| Compound | Symmetry | Method | Result |
|---|---|---|---|
| Pb4CoCuAg2N2 | #139 | r2SCAN meta-GGA | computed band gap 0.00 eV |
| Sn3TeS3Se2 | #156 | optB88-vdW | formation energy from the elements -0.32 eV/atom |